Calculated properties

Task: estimate the r²SCAN+rVV10 result for AgGe2SnTe4 (space group P2/m, no. 10).
Answer: elastic stiffness C46 12.1 GPa

Task: estimate the r2SCAN result for Ni9PdSb2 (space group P4/mmm).
Answer: enthalpy of formation -0.04 eV atom⁻¹

Q: What does r²SCAN shifted to the HSE06 gap give for ScTaNbO6 (space group P42nm)?
A: The calculated absorption onset relative to the band gap is 0.11 eV, the direct absorption edge (α = 10 μm⁻¹) is 2.36 eV, the direct absorption coefficient at 589 nm is 3.3 per μm and the ideal PCE at 0.5 μm absorber thickness (direct transitions only) is 25.7 %.

Task: estimate the r2SCAN result for BaCs2F8Np (space group I-4m2, no. 119).
Answer: unsigned on-site spin magnetic moment (Np, w/ SOC) 2.54 μB and total spin magnetization with SOC 2.88 μB per formula unit

Q: What does r2SCAN give for Cu2DyGaO7Sr2 (space group Ima2, no. 46)?
A: The bulk elastic modulus is 127 GPa.

Q: What does r²SCAN+U give for TmMnO3 (space group Pnma)?
A: The elastic stiffness C11 is 265 GPa, the elastic stiffness C12 is 166 GPa, the elastic stiffness C13 is 111 GPa, the elastic stiffness C22 is 290 GPa, the elastic stiffness C23 is 129 GPa and the elastic stiffness C33 is 289 GPa.

Task: estimate the r2SCAN result for CuF6Mg (space group R-3, no. 148).
Answer: B/G 1.28, longitudinal elastic wave velocity (vl) 4.76 km s⁻¹, transverse sound velocity 2.95 km s⁻¹, vm 3.25 km s⁻¹, ΘD 431 K and theoretical minimum κL 1.2 W/m·K

Task: estimate the r²SCAN+rVV10 result for Br4Ca2Cl3Cs3 (space group Immm, no. 71).
Answer: conduction-band density-of-states effective mass 0.42 m₀, effective density of states in the conduction band at 300 K 6.8e+18 cm⁻³, ΔE to next CB 0.09 eV, effective mass of a hole (m*h) 6.2 m₀, hole density-of-states effective mass 6.6 m₀ and Nv at 300 K 4.3e+20 cm⁻³

Q: What does HSE06 give for (NH4)2Zn(H2P2O7)2·2H2O (space group P-1, no. 2)?
A: The calculated E_gap is 7.18 eV.

Task: estimate the r²SCAN+U+rVV10 result for Br12KMn5 (space group C2/m, no. 12).
Answer: enthalpy of formation -1.23 eV atom⁻¹

Task: estimate the r²SCAN+U result for MnMoO8Pa2 (space group I-4m2, no. 119).
Answer: closest Mo–O contact distance 2.19 angstrom, closest Pa–O contact distance 2.27 angstrom and closest Mn–O contact distance 2.30 angstrom

Task: estimate the r²SCAN+rVV10 result for 3R-CS2Ta2 (space group R-3m, no. 166).
Answer: calculated E_gap 0.00 eV

Task: estimate the r2SCAN result for AlNOZn (space group Pmc21, no. 26).
Answer: enthalpy of formation -1.70 eV atom⁻¹

Q: What does r2SCAN give for Sc2RuAuC (space group P4/mmm)?
A: The intraband plasma frequency is 4.04 eV, the rms Fermi velocity ⟨v_F²⟩^(1/2) is 4.18 ×10⁵ m/s, the ρλ is 14.0 ×10⁻¹⁶ Ω m², the min. plasma freq. is 3.58 eV, the largest intraband plasma frequency is 4.84 eV and the product of bulk resistivity and mean free path (ρ0λ) along the optimal axis is 9.91 ×10⁻¹⁶ Ω m².

Q: What does r²SCAN+rVV10 give for Bi11Sr4 (space group P-1, no. 2)?
A: The average Bader charge of Sr is 1.35 e and the average Bader charge of Bi is -0.49 e.

Q: What does r2SCAN give for Ca2Ge3Ni4 (space group Cmce, no. 64)?
A: The reflectance at 450 nm is 44 %, the reflectance at 550 nm is 53 %, the reflectance at 633 nm is 58 % and the reflectance at 650 nm is 59 %.

Q: What does r²SCAN+rVV10 give for C4CuN4Ni (space group Cmcm, no. 63)?
A: The average electron effective mass is 10.00 m₀.

Q: What does r2SCAN give for Co4SnSb12 (space group Im-3)?
A: The imaginary part of the interband dielectric function at 0.5 eV is 23, the imaginary part of the interband dielectric function at 0.75 eV is 25, the imaginary part of the interband dielectric function at 1 eV is 21, the imaginary part of the interband dielectric function at 1.25 eV is 25, the imaginary part of the interband dielectric function at 1.5 eV is 25 and the imaginary part of the interband dielectric function at 2 eV is 36.

Q: What does r²SCAN+U give for Ba5O14V5 (space group C2/m, no. 12)?
A: The bulk elastic modulus is 98 GPa.

Q: What does r²SCAN+rVV10 give for hexagonal Ge2Sb2Te5 (space group P-3m1, no. 164)?
A: The ratio of absorption cross-section to particle volume for a small sphere suspended in water at wavelengths of 400 to 700 nm is 7.6 μm²/μm³ and the ratio of absorption cross-section to particle volume for a small sphere suspended in water at wavelengths of 700 to 1350 nm is 1.9 μm²/μm³.

Q: What does r2SCAN give for KNO3 phase IV (space group Pnma, no. 62)?
A: The average electron effective mass is 9.50 m₀.

Task: estimate the r2SCAN result for As2FeRuV2 (space group Pm, no. 6).
Answer: splitting of the top two valence bands 0.04 eV

Task: estimate the r2SCAN result for CuRu3Y4 (space group P4/mmm, no. 123).
Answer: 4d-projected electron count per Y site in the occupied bands 2.1, yttrium 4d band centre (filled states only, Fermi level at zero) -1.89 eV, 4d-projected electron count per Ru site in the occupied bands 7.5, ruthenium 4d band centre (filled states only, Fermi level at zero) -1.52 eV, 3d-projected electron count per Cu site in the occupied bands 9.7 and copper 3d band centre (filled states only, Fermi level at zero) -3.08 eV

Q: What does r2SCAN give for InMg3Pt (space group Pmmn, no. 59)?
A: The volume is 20.4 Å³ per atom.